We ran HSE06 on La5PSe4(100) surface in No. 139 (d_slab = 8.5 Å) and found that its theoretical band gap is 0.00 eV.

We ran PBEsol on Ti3N(10-10) surface in No. 167 (d_slab = 7.3 Å) and found that its theoretical band gap is 0.00 eV.

When MnNb2Ta2(101) surface in No. 139 (d_slab = 12.4 Å) is calculated with HSE06, the theoretical band gap is 0.00 eV.

We ran HSE06 on YPo in No. 225 and found that its theoretical band gap is 0.00 eV.

We ran r²SCAN+D3(BJ)+SOC on a two-dimensional crystal of Ti2TeSe6 in No. 12 (2-layer stack) and found that its theoretical band gap is 0.19 eV.

When ScLi2SbS4 in No. 10 is calculated with RS-DDH, the theoretical band gap is 1.74 eV.

When AuCuV10 in No. 12 is calculated with r2SCAN, the theoretical band gap is 0.00 eV.

We ran HSE06 on La2C2O in No. 15 and found that its theoretical band gap is 0.00 eV.

When K2NiF4-type Ca2SiO4 in I4/mmm is calculated with r²SCAN+D3(BJ), the theoretical band gap is 4.90 eV.

When CdRb2Cl2Br2(100) surface in No. 139 (d_slab = 10.4 Å) is calculated with r²SCAN+D4, the theoretical band gap is 3.44 eV.

When the (0001) surface of Pd3Zn2Al2 in R-3m (20.4 Å film) is calculated with r²SCAN-L, the theoretical band gap is 0.00 eV.

We ran HSE06 on LaSrO4(010) surface in No. 8 (d_slab = 10.1 Å) and found that its theoretical band gap is 0.00 eV.

We ran HSE06 on ordered Sc0.5In0.5N in No. 51 and found that its theoretical band gap is 1.93 eV.

We ran HSE12 on ZnAgSr2(110) surface in No. 123 (d_slab = 5.4 Å) and found that its theoretical band gap is 0.00 eV.

We ran HSE06 on ordered Al0.5In0.125Ga0.375N in No. 8 and found that its theoretical band gap is 3.13 eV.

We ran r²SCAN+SOC on Y3As2Bi in No. 164 and found that its theoretical band gap is 0.00 eV.

When Ni9Ti2Zr(0001) surface in No. 166 (d_slab = 18.7 Å) is calculated with PBEsol, the theoretical band gap is 0.00 eV.

We ran SCAN+rVV10 on Rb2H2Te(010) surface in No. 15 (d_slab = 8.9 Å) and found that its theoretical band gap is 2.63 eV.

When the (110) surface of RhNiCuGa in F-43m (10.2 Å film) is calculated with HISS, the theoretical band gap is 0.00 eV.

We ran TASK on ordered Cs0.5K0.5CdSb in No. 164 and found that its theoretical band gap is 0.86 eV.

We ran HSEsol on SnZn2Se4 in No. 111 and found that its theoretical band gap is 1.37 eV.

We ran HSE06 on the (11-20) surface of AuAlS2 in R-3m (12.3 Å film) and found that its theoretical band gap is 2.71 eV.

We ran HISS on GaZn4Au(110) surface in No. 123 (d_slab = 4.8 Å) and found that its theoretical band gap is 0.00 eV.

When MgCd2Zn3S6 in P31m is calculated with PBEsol, the theoretical band gap is 1.74 eV.